## ordered Cd0.5Zn0.5Se [Pmc21], neutral Cd monovacancy, 32-atom cell
RPBE results
remark: doubtful: the moment doesn't fit the electron count, so bands are partly filled on this k-mesh
net spin moment of the cell: 1.25 μB
largest spin moment on one atom: 0.253 μB

## Al3Sb2As [P3m1], Ge substituting for Al (next to 1 As and 3 Sb), 1 in 12
PBE+D3 results
remark: doubtful: the moment doesn't fit the electron count, so bands are partly filled on this k-mesh
net spin moment of the cell: 0.552 μB
largest spin moment on one atom: 0.104 μB

## HfZrSe4 [P-3m1], Br substituting for Se (next to 3 Zr), under +1.5% of biaxial strain in the (0001) plane, 6.25% Br
DFT-LDA results
remark: doubtful
net spin moment of the cell: 0.070 μB
largest spin moment on one atom: 0.009 μB

## ordered Ge0.5Si2.5N4 [Pm], neutral interstitial N, 42-atom cell
DFT (PBE) results
net spin moment of the cell: 1 μB
largest spin moment on one atom: 0.197 μB